formula & space group & method & result \\
\hline
Sc₈Ni₂Ru & C2/m & DFT (r2SCAN) & ρ_calc 4.44 g/cc; energy above the convex hull of competing phases -2 meV/atom; crystal binding energy relative to isolated atoms 4.68 eV atom⁻¹; density of states at the Fermi level 1.10 per eV per atom \\
Ti₃GeO₈ & C222 & DFT (r2SCAN) & ρ_calc 4.25 g/cc; energy above the convex hull of competing phases 29 meV/atom; crystal binding energy relative to isolated atoms 6.29 eV atom⁻¹ \\